## elementary step Al(C2H5)2Cl* + * → Al(C2H5)Cl* + C2H5* on Al-terminated RuAl(100)
harmonic transition-state theory on rev-vdW-DF2 results
remark: this method missed its lab check on barriers; the saddle has no imaginary mode on a rigid slab
log10 of the forward rate constant in s⁻¹ (200 °C): 5.3
log10 of the forward rate constant in s⁻¹ (300 °C): 6.7
log10 of the forward rate constant in s⁻¹ (400 °C): 7.6
log10 of the backward rate constant in s⁻¹ (300 °C, per site at unit coverages): 8.9
log10 of the reaction probability per collision from the gas (300 °C): 0.0

## H-elimination step SiH2N(C(CH3)(NCH3))(CH3)(ad) → SiHN(C(CH3)(NCH3))(CH3)(ad) + H(ad) on the Ni termination of δ-Ni2Si(100) (axis convention b < a < c)
harmonic transition-state theory on rev-vdW-DF2 results
remark: this method missed its lab check on barriers
log10 of the forward rate constant in s⁻¹ (200 °C): 10.3
log10 of the forward rate constant in s⁻¹ (300 °C): 10.8
log10 of the forward rate constant in s⁻¹ (400 °C): 11.2
log10 of the backward rate constant in s⁻¹ (300 °C, per site at unit coverages): 10.4

## the reaction Ru(PhEt)(chd)* → Ru(cyclo[CH2CHCHCHCHCH])(PhEt)* + H* on Ru(0001) precovered with 5.0 H per nm², 1.59 nm² cell, PhEt: ethylbenzene, chd: 1,3-cyclohexadiene
harmonic transition-state theory on optB88-vdW//rev-vdW-DF2 results
remark: the same calculation in rev-vdW-DF2 missed its lab check on clean surfaces' barriers; the search may have missed a lower arrangement of the layer; may be too fast, as any rise to the separated fragments isn't counted
log10 of the forward rate constant in s⁻¹ (200 °C): 2.8
log10 of the forward rate constant in s⁻¹ (300 °C): 4.6
log10 of the forward rate constant in s⁻¹ (400 °C): 5.9

## dissociation of adsorbed CCN into adsorbed C2 and an adsorbed N atom on Si-terminated PtSi(011) (axes b < a < c)
harmonic transition-state theory on rev-vdW-DF2 results
remark: this method missed its lab check on barriers; the surface itself rearranges
log10 of the forward rate constant in s⁻¹ (200 °C): -19.6
log10 of the forward rate constant in s⁻¹ (300 °C): -13.9
log10 of the forward rate constant in s⁻¹ (400 °C): -9.8
log10 of the backward rate constant in s⁻¹ (300 °C, per site at unit coverages): 2.2

## MoCl5* → MoCl4* + Cl* on the Si-terminated Mo5Si3(110) surface
harmonic transition-state theory on RPBE//rev-vdW-DF2 results
remark: it probably has a faster way to split
log10 of the forward rate constant in s⁻¹ (200 °C): 12.1
log10 of the forward rate constant in s⁻¹ (300 °C): 12.2
log10 of the forward rate constant in s⁻¹ (400 °C): 12.3
log10 of the reaction probability per collision from the gas (300 °C): 0.0

## SiFI3* -> SiFI2* + I* on RhSi(011) with the MnP structure, Si-terminated, in the b < a < c setting
harmonic transition-state theory on rev-vdW-DF2 results
remark: this method missed its lab check on barriers; no saddle, as the path falls straight to the products
log10 of the forward rate constant in s⁻¹ (200 °C): 13.0
log10 of the forward rate constant in s⁻¹ (300 °C): 13.1
log10 of the forward rate constant in s⁻¹ (400 °C): 13.1
log10 of the backward rate constant in s⁻¹ (300 °C, per site at unit coverages): -1.5
log10 of the reaction probability per collision from the gas (300 °C): 0.0

## the reaction MoCp(CO)2* → Mo(CO)2* + (Cp)* on Mo(110) precovered with 11.4 O per nm², 1.75 nm² cell
harmonic transition-state theory on r2SCAN+rVV10//rev-vdW-DF2 results
remark: the same calculation in rev-vdW-DF2 missed its lab check on clean surfaces' barriers; the layer has a lower arrangement that the search missed; the barrier may be far too high, as the path may not begin at the reactant's lowest pose
log10 of the forward rate constant in s⁻¹ (200 °C): -30.5
log10 of the forward rate constant in s⁻¹ (300 °C): -22.5
log10 of the forward rate constant in s⁻¹ (400 °C): -16.8

## the reaction Ta(NH2)I2* → TaI2* + NH2* on N-terminated ε-TaN(10-11)
harmonic transition-state theory on rev-vdW-DF2 results
remark: this method missed its lab check on barriers
log10 of the forward rate constant in s⁻¹ (200 °C): 6.2
log10 of the forward rate constant in s⁻¹ (300 °C): 7.4
log10 of the forward rate constant in s⁻¹ (400 °C): 8.2
log10 of the backward rate constant in s⁻¹ (300 °C, per site at unit coverages): 3.7

## the reaction Ni(CH3)Cl* + H* → NiCl* + CH4* on Al/Ni-terminated NiAl(110)
harmonic transition-state theory on optB88-vdW//rev-vdW-DF2 results
remark: the same calculation in rev-vdW-DF2 missed its lab check on barriers; the saddle is only one stage's, and another may be higher; DFT didn't follow the whole path
log10 of the forward rate constant in s⁻¹ (200 °C, per site at unit coverages): 8.3
log10 of the forward rate constant in s⁻¹ (300 °C, per site at unit coverages): 9.1
log10 of the forward rate constant in s⁻¹ (400 °C, per site at unit coverages): 9.7
log10 of the backward rate constant in s⁻¹ (300 °C, per site at unit coverages): 5.0

## surface reaction Al(N(CH3)2)3Cl(ads) → Al(N(CH3)2)3(ads) + Cl(ads) on RhAl(110) with mixed Al/Rh termination
harmonic transition-state theory on RPBE//rev-vdW-DF2 results
log10 of the forward rate constant in s⁻¹ (200 °C): 7.4
log10 of the forward rate constant in s⁻¹ (300 °C): 8.5
log10 of the forward rate constant in s⁻¹ (400 °C): 9.4
log10 of the backward rate constant in s⁻¹ (300 °C, per site at unit coverages): 0.8

## dissociation of adsorbed BHOC(CH3)(CHC(CH3)(O)) into acac* and BH* on Rh(211), acac: acetylacetonate
harmonic transition-state theory on r2SCAN+rVV10//rev-vdW-DF2 results
remark: the same calculation in rev-vdW-DF2 missed its lab check on barriers; a bond is so stretched that an adsorbate may be little more than its pieces; the slab's lower magnetic state isn't used; further bonds break past the saddle
log10 of the forward rate constant in s⁻¹ (200 °C): 7.7
log10 of the forward rate constant in s⁻¹ (300 °C): 8.6
log10 of the forward rate constant in s⁻¹ (400 °C): 9.2

## CCCC(a) → CCC(a) + C(a) on the iridium (111) surface
harmonic transition-state theory on r2SCAN+rVV10//rev-vdW-DF2 results
remark: the same calculation in rev-vdW-DF2 missed its lab check on barriers
log10 of the forward rate constant in s⁻¹ (200 °C): 2.6
log10 of the forward rate constant in s⁻¹ (300 °C): 4.4
log10 of the forward rate constant in s⁻¹ (400 °C): 5.8
log10 of the backward rate constant in s⁻¹ (300 °C, per site at unit coverages): -1.0